Simulation summary

At the PET-OMat-S (machine-learned potential) level, HgGa<sub>4</sub>Sb<sub>4</sub>Te [R3m] (+2% strain applied along the [11-20] axis) shows a volume of 31.6 Å³ per atom.
According to HSE06, Ni<sub>3</sub>Pd [I4/mmm] has a transverse speed of sound in a polycrystal of 2.521 km/s and an elastic Debye temperature of 363.3 K.
At the HSE06 level, SiO2 [R32] (at 10 GPa) shows a change in volume of -14.73 %.
At the PBEsol level, LuInGa<sub>2</sub>N<sub>4</sub> [I-4] (remark: without LO-TO splitting) shows a highest zone-center phonon of 623 cm⁻¹.
At the HISS level, ScRuNiZn [Pmmm] shows a density of states within about 0.2 eV of the Fermi level of 0.285 states/eV per atom and a mean Fermi velocity of 6.928 10⁵ m/s.
According to r2SCAN+SOC, Ti<sub>4</sub>W<sub>3</sub>Al [Pmmm] has a volume of 16.0 Å³ per atom.
According to PBEsol, Ti3RePt2 [P4/mmm] has a lowest optical phonon at the zone centre (negative if imaginary) of 80.07 cm⁻¹.
At the PBEsol level, Ge<sub>6</sub>SiC [R3m] (+1% strain along the [0001] axis, no transverse cell relaxation) shows a density of states within about 0.2 eV of the Fermi level of 0.091 states/eV per atom, an energy relative to the unstrained cell of 1.144 meV/atom and a uniaxial stress, positive in tension of 1.842 GPa.
According to MACE-MPA-0 (machine-learned potential), CsRbInGaO<sub>4</sub> [I-4] has a shear modulus (Hill average) of 17.15 GPa, a Young's modulus (Hill average) of 46.21 GPa, an elastic constant C11 of 99.39 GPa, an elastic constant C12 of 31.57 GPa, an elastic constant C13 of 43.05 GPa and an elastic constant C33 of 48.47 GPa.
According to PBEsol, ZrScRh<sub>10</sub> [C2/m] (-1.5% strain applied along the [100] axis) (remark: without LO-TO splitting) has a highest zone-center phonon of 257 cm⁻¹.
At the PBEsol level, Ti<sub>2</sub>TaGe<sub>6</sub> [C222] (remark: without LO-TO splitting) shows a highest zone-center phonon of 287 cm⁻¹.
At the PBEsol level, Pt<sub>5</sub>Sn<sub>2</sub> [P4/mmm] shows a volume of 17.3 Å³ per atom.
According to MACE-MPA-0 (machine-learned potential), Ag<sub>4</sub>Se<sub>3</sub> [I4<sub>1</sub>/amd] (remark: without LO-TO splitting) has a highest zone-center phonon of 238 cm⁻¹.
At the r2SCAN level, Ni<sub>4</sub>SnSiO<sub>8</sub> [F-43m] (at 2 GPa) shows a lowest optical phonon at the zone centre (negative if imaginary) of 149.1 cm⁻¹.
At the DD-RSH-CAM level, RbNaTeCl<sub>6</sub> [P312] (in the RbNaTeBr<sub>6</sub> lattice) shows a theoretical smallest direct gap of 5.700 eV.
As measured, In2O3 (Ia-3) has a formation enthalpy of -934.5 kJ/mol. At the PBEsol level, In<sub>2</sub>O<sub>3</sub> [R3m] shows a formation energy of -1.59 eV per atom.
According to PBEsol+DMFT, C15 TaCo<sub>2</sub> [Fd-3m] has a largest lasting moment of a d shell in the paramagnet of 0.264 μB, a largest instantaneous moment of a d shell of 1.499 μB and a mass enhancement of the quasiparticles of 1.405.
At the PBEsol level, HfCoCuSi<sub>2</sub> [I-4m2] (in the HfRhCuSi<sub>2</sub> lattice) (remark: without LO-TO splitting) shows a highest zone-center phonon of 448 cm⁻¹.
At the r2SCAN level, InAl2Ga3N6 [P1] shows a volume of 11.6 Å³ per atom.
At the PBEsol level, SrSb<sub>2</sub>SnO<sub>6</sub> [R3] (at 4 GPa) (remark: without LO-TO splitting) shows a highest zone-center phonon of 622 cm⁻¹.
At the PET-MAD-S 1.6 (machine-learned potential) level, ZrWN<sub>2</sub> [P-6] (remark: without LO-TO splitting) shows a highest zone-center phonon of 705 cm⁻¹.
At the PBEsol level, Fe<sub>2</sub>Sb<sub>2</sub>O<sub>7</sub> [C2/m] (remark: not the ground state) shows a density of states within about 0.4 eV of the Fermi level of 0.488 states/eV per atom, a spin polarisation near the Fermi level of -87.00 % and a largest spin moment on one atom of 3.563 μB.
According to PBEsol, Ga4P3As [R-3m] has a formation energy of -0.07 eV per atom.
At the PET-OMAD-S (machine-learned potential) level, Ag<sub>2</sub>Al<sub>2</sub>S<sub>2</sub>TeSe [P1] (remark: without LO-TO splitting) shows a highest zone-center phonon of 415 cm⁻¹.